| Crystal | Space group | System | Functional | Remark | Result |
|---|---|---|---|---|---|
| reaction Al(N(CH3)2)2* + CuI* → Al(N(CH3)2)2I* + Cu* on Al/Cu-terminated θ-CuAl2(101) | - | - | RPBE//rev-vdW-DF2 | the surface itself rearranges | activation barrier from the separately adsorbed reactants 0.16 eV |
| amorphous oxide of In and Ga in the atomic ratio 2:1 | - | Ga atom (bonded to 4 O; 3.24 Å from the defect) at interstitial H (charge +1; as a hydroxyl; nearest metals In at 2.3 Å, In at 2.6 Å, In at 2.7 Å, In at 2.7 Å and Ga at 3.0 Å) | LAK on r2SCAN geometries | such values missed their lab check; a learned potential made the glass; the sign means little, as η is near 1 | quadrupole coupling C_Q of ⁷¹Ga 14.9 MHz |
| silanol-terminated SiO2 (α-cristobalite, (101) face) with 4.9 single ≡Si–OH sites per nm² | - | intact adsorbed Al(iPr)3, areal coverage of 0.61 per square nanometer | r2SCAN on r2SCAN+rVV10 geometries | - | shift of the vacuum level by the adsorbate (relative to the adsorbate-free surface) 0.26 eV |
| α-Ge | - | Cr substitutional (CrGe), at the measured lattice, charge -1, spin 3/2, about C3v symmetry, nucleus: Ge with 4 Ge at 2.45 to 2.46 Å, 6.17 Å from the atom with the most spin, mean of 6 alike | PBEsol on HSE06 geometries | may be spin-contaminated; sensitive to the k-mesh | net spin on the atom (in its Voronoi cell) -0.010 electrons |
| chd adsorbed on Ru(0001) precovered with 1.9 (MeCp) per nm² | - | 1.59 nm² cell, chd: 1,3-cyclohexadiene | rev-vdW-DF2 | - | net Bader charge on the adsorbate -0.44 e; work function change on adsorption -0.30 eV; highest harmonic wavenumber of the adsorbate 3044 cm-1 |
| IrF6* ⟶ IrF5* + F* on a 7.6 nm⁻² Cl-precovered, Si-terminated IrSi(011) surface (b < a < c) | - | surface cell area 1.57 nm² | harmonic transition-state theory on rev-vdW-DF2 | this method missed its lab check on clean surfaces' barriers; the barrier may be too high, as the path starts above the reactants' lowest state; the layer rearranges into a higher form than its reference, and a lower one may exist; any barrier to entering the layer is left out; the saddle is mainly another motion than the bond's breaking; may be too fast, as any rise to the separated fragments isn't counted | log10 of the reaction probability per collision from the gas (300 °C, if the layer doesn't block it) 0.0 |
| Mo3Al | Pm-3n | Bi on Mo's site, rich limits set by the pure elements or spontaneous vacancies, ignoring other compounds | RPBE on r2SCAN geometries | not checked against measurements | solution energy (Mo-rich, Bi from bulk Bi) 3.99 eV; solution energy (Al-rich, Bi from bulk Bi) 3.69 eV |
| A-La2O3 | - | O-Al pair (O_i–Al_La), charge +1, spin 1/2, about C1 symmetry, nucleus: O with 1 O at 1.34 Å and 5 La at 2.69 to 3.00 Å, 1.34 Å from the atom with the most spin | PBEsol on HSE06 geometries | - | isotropic ¹⁷O hyperfine coupling a -11.5 MHz; axial ¹⁷O hyperfine coupling b (A∥ = a + 2b) -45.8 MHz; quadrupole coupling eQVzz/h of ¹⁷O -14.3 MHz; net spin on the atom (in its Voronoi cell) 0.271 electrons |